r2SCAN+rVV10 run on parallel-stacked BN bilayer with the top-layer anions directly above the bottom-layer cations, registry given bottom first, anions in caps (remark: not checked against measurements) finished: K-point valence band edge referenced to the upper vacuum level = -5.973 eV, projected weight of the highest-energy valence band state on layer 1 from the bottom = 100 %, projected weight of the highest-energy valence band state on layer 2 from the bottom = 0.00 %, CBM energy at the M point referenced to the top-surface vacuum level = -0.869 eV, layer-projected weight of the conduction band minimum (CBM) on layer 1 from the bottom = 38 %, layer-projected weight of the conduction band minimum (CBM) on layer 2 from the bottom = 62 %
rev-vdW-DF2 run on R-type MoS₂ homobilayer with AbA BcB stacking, vertical pressure P_z = 0.5 GPa, site labels in bottom-up order, uppercase anions (remark: not checked against measurements) finished: VB edge position relative to E_vac on the upper side = -5.696 eV, conduction band edge with respect to the vacuum level above the slab = -4.483 eV
r2SCAN+rVV10 run on few-layer WS₂ (4 layers, stacking order AbA CaC AcA CbC), registry given bottom first, anions in caps (remark: not checked against measurements) finished: E_v(Γ) vs. top-surface vacuum level = -5.396 eV, projected weight of the highest-energy valence band state on layer 1 from the bottom = 12 %, projected weight of the highest-energy valence band state on layer 2 from the bottom = 38 %, projected weight of the highest-energy valence band state on layer 3 from the bottom = 38 %, projected weight of the highest-energy valence band state on layer 4 from the bottom = 12 %, E_CBM at wave vector 0.53 × ΓK w.r.t. the vacuum above the top surface = -4.102 eV
rev-vdW-DF2 with spin-orbit coupling run on 3-layer WSe₂ slab in the AbA-CaC-AcA stacking configuration, registry given bottom first, anions in caps (remark: not checked against measurements) finished: K-point valence band edge referenced to the upper vacuum level = -5.032 eV, projected weight of the highest-energy valence band state on layer 1 from the bottom = 99 %, projected weight of the highest-energy valence band state on layer 2 from the bottom = 1 %, projected weight of the highest-energy valence band state on layer 3 from the bottom = 0.00 %, E_CBM at wave vector 0.56 × ΓK w.r.t. the vacuum above the top surface = -4.038 eV, layer-projected weight of the conduction band minimum (CBM) on layer 1 from the bottom = 24 %
rev-vdW-DF2 run on 4-layer MoSe₂ slab with the stacking sequence AbA/BcB/CaC/BcB, registry given bottom first, anions in caps (remark: not checked against measurements) finished: VB edge position relative to E_vac on the upper side = -5.212 eV, conduction band edge with respect to the vacuum level above the slab = -4.277 eV
r2SCAN+rVV10 run on SnS-type GeS monolayer, -2% armchair strain, transverse lattice parameter fixed, optimized from a polar starting geometry (remark: not checked against measurements) finished: E_v(Γ) vs. top-surface vacuum level = -5.268 eV, Γ-valley conduction band edge E_c relative to the vacuum level on the upper side = -3.390 eV
HSE06 on r2SCAN+rVV10 geometries run on SnS-type SnTe monolayer, -2% armchair strain, transverse lattice parameter fixed, optimized from a polar starting geometry (remark: not checked against measurements) finished: valence band maximum relative to the vacuum above (at 0.80 of the way from Γ to X) = -4.208 eV, conduction band minimum relative to the vacuum above (at 0.83 of the way from Γ to X) = -3.222 eV
LDA run on pair of Ga₂Se₃ monolayers isostructural with α-In₂Se₃ and stacked as AbBcA (lower, fourfold side down) and BaCcB (upper, fourfold side up), registry given bottom first, anions in caps (remark: not checked against measurements) finished: VB edge position relative to E_vac on the upper side = -4.877 eV, conduction band edge with respect to the vacuum level above the slab = -4.084 eV